DFT results

formula, method, remark, result
Ta diffusion along the bcc Mo Σ5[001](310) STGB, PBEsol, the same calculation in r2SCAN missed its lab check, energy difference between substitutional Ta and the most stable state of Ta there 0.00 eV; E(Ta_Mo + V_Mo pair) − E(most stable Ta state there) 1.71 eV; energy difference between the Ta interstitial or interstitialcy and the most stable state of Ta there 1.94 eV
migration of Ta atoms through the bulk rhodium lattice, RPBE, the same calculation in r2SCAN missed its lab check, energy difference between substitutional Ta and the most stable state of Ta there 0.00 eV; E(Ta_Rh + V_Rh pair) − E(most stable Ta state there) 1.60 eV
Ta diffusion along the (11-21)[1-100] symmetric tilt grain boundary in hcp Ru, RPBE, the same calculation in r2SCAN missed its lab check, energy difference between substitutional Ta and the most stable state of Ta there 0.00 eV; E(Ta_Ru + V_Ru pair) − E(most stable Ta state there) 1.58 eV